Computed values

rhombohedral MgZnO2 (R-3m)
functional: HSE06
average volume per atom: 9.5 Å3/atom